- clean (001) face of HfO2 in the monoclinic phase, O atom (bonded to O, and to O of the surface) of intact adsorbed O3, at a coverage of 0.95/nm²: r2SCAN ΔSCF on r2SCAN+rVV10 geometries (remark: not checked against measurements; the surface is metastable, as it has a lower form; at best metastable, as a reacted form is lower; a bond of the surface opens) initial-state part of the O 1s shift (relative to O bonded to O in gaseous O3) 1.42 eV
- bare Ru(0001), O atom (bonded to C) of intact adsorbed Co(CO)3(NO), coverage 0.99 per nm²: r2SCAN ΔSCF on r2SCAN+rVV10 geometries (remark: not checked against measurements; partly dissociated, with a bond stretched by over 18%) initial-state part of the O 1s shift (relative to O bonded to C in gaseous Co(CO)3(NO), after adding the adsorbate-free surface's work function) -0.23 eV
- hydroxyl-covered anatase TiO2(001) with a terminal OH density of 4.7 × 10¹⁴ cm⁻², O atom (in HO2; bonded to O, and to Ti of the surface; accepting an H bond from O) of the adsorbed product of the step OH* + H2O2 → OOH* + H2O, at a coverage of 0.78/nm²: r2SCAN ΔSCF on r2SCAN+rVV10 geometries (remark: not checked against measurements; the real surface's full reconstruction is left out; the product may have lower forms) initial-state part of the O 1s shift (relative to O bonded to H and O in gaseous H2O2) 0.43 eV
- hydroxylated hexagonal La2O3(0001), with 10.0 OH per nm², O atom (in C4H13N2OTi; bonded to H and Ti; accepting an H bond from O) of the adsorbed product of the step O-Ti(NMe2)3* + H2O → O-Ti(NMe2)2(OH)* + HNMe2 (earlier: Ti(NMe2)4 binds at O-H and loses NMe2 as HNMe2), coverage 0.83 per nm²: r2SCAN ΔSCF on r2SCAN+rVV10 geometries (remark: its lab check passed, but had no case like this; one of several forms of this termination; the surface is metastable, as it has a lower form; the substrate's O line converged slowly; the product may have lower forms) initial-state part of the O 1s shift (relative to the substrate's own line) 1.41 eV
- fluorinated wurtzite ZnO(10-10), with 11.9 F per nm², O atom (bonded to C, and to Zn of the surface; accepting an H bond from O) of intact adsorbed hexafluoroacetylacetone (enol), coverage 0.75 per nm²: r2SCAN ΔSCF on r2SCAN+rVV10 geometries (remark: its lab check passed, but had no case like this; the surface is metastable, as it has a lower form; at best metastable, as a reacted form is lower; a bond of the surface opens) initial-state part of the O 1s shift (relative to the substrate's own line) 1.06 eV
- clean (-111) face of ZrO2 in the monoclinic phase, O atom (bonded to C, and to Zr of the surface; O-C 1.19 Å, O-surface Zr 2.37 Å) of intact adsorbed CoCp(CO)2, at a coverage of 0.75/nm²: r2SCAN ΔSCF on r2SCAN+rVV10 geometries (remark: its lab check passed, but had no case like this) initial-state part of the O 1s shift (relative to the substrate's own line) 2.17 eV
- adsorbate-free β-Si3N4(0001), O atom (in C12H9Co2O6; bonded to C; one of 3 alike) of reacted dicobalt hexacarbonyl tert-butylacetylene (split into C12H9Co2O6 (on N and Si) and H (on N)), at a coverage of 0.67/nm²: r2SCAN ΔSCF on r2SCAN+rVV10 geometries (remark: not checked against measurements; the surface is metastable, as it has a lower form; other products may be lower) initial-state part of the O 1s shift (relative to O bonded to C in gaseous CCTBA) 0.02 eV
- clean bixbyite In2O3(111) surface, O atom (in HO2; bonded to O, and to 2 In of the surface) of reacted H2O2 (split into HO2 (on In) and H (on O)), at a coverage of 0.56/nm²: r2SCAN ΔSCF on r2SCAN+rVV10 geometries (remark: other products may be lower) initial-state part of the O 1s shift (relative to the substrate's own line) 1.46 eV
- SiO2 on relaxed Si0.25Ge0.75(001), O atom (bonded to 2 Si at 1.64 to 1.65 Å with an angle of 157°; 3.5 Å from the defect's centre; 1.8 Å into the amorphous SiO2 from the interface) at a Ge dangling bond (backed by two Ge and one Si) (charge 0; spin moment 1 μB; 0.5 Å into the Si0.25Ge0.75 from the interface) in a stack: PBEsol ΔSCF on HSE06 geometries (remark: atoms' shifts narrowly missed their lab check; one small model of the interface; the alloy is an ordered stand-in) initial-state part of the O 1s shift (relative to the same atom without the defect) -0.03 eV, final-state (screening) part of the O 1s shift (relative to the same atom without the defect) -0.03 eV
- SiO2-covered Si(001) (model #3), O atom (bonded to 2 Si at 1.59 to 1.70 Å with an angle of 151°; 3.8 Å from the defect's centre; 0.2 Å into the Si from the interface) at a Si vacancy (charge +1; spin moment 1 μB; 3.4 Å into the Si from the interface) in a stack: PBEsol ΔSCF on HSE06 geometries (remark: atoms' shifts narrowly missed their lab check; one small model of the interface; atoms move off their sites; the defect has rebonded away from its first site; includes this model's interface dipole) initial-state part of the O 1s shift (relative to the mean line inside the amorphous SiO2 without the defect) 1.41 eV, final-state (screening) part of the O 1s shift (relative to the mean line inside the amorphous SiO2 without the defect) -1.71 eV
- bare Mo(110) slab, O atom (bonded to C, and to 2 Mo of the surface; one of 2 alike) of intact adsorbed tricarbonyl(2,3-dimethylbutadiene)ruthenium, at a coverage of 0.89/nm²: r2SCAN ΔSCF on r2SCAN+rVV10 geometries (remark: not checked against measurements; at best metastable, as a reacted form is lower) initial-state part of the O 1s shift (relative to O bonded to C in gaseous Ru(dmbd)(CO)3, after adding the adsorbate-free surface's work function) -0.15 eV
- hydroxylated α-cristobalite SiO2(101) (single silanols, 4.9 OH/nm²), O atom (in C6H15O6Si; bonded to 2 O) of the adsorbed product of the step O-Si(OEt)3* + O3 → O-Si(OEt)2(OCHMe-OOOH)* (earlier: Si(OEt)4 binds at O-H and loses OEt as EtOH), at a coverage of 0.61/nm²: r2SCAN ΔSCF on r2SCAN+rVV10 geometries (remark: not checked against measurements; the product may have lower forms) initial-state part of the O 1s shift (relative to O bonded to 2 O in gaseous O3) -4.24 eV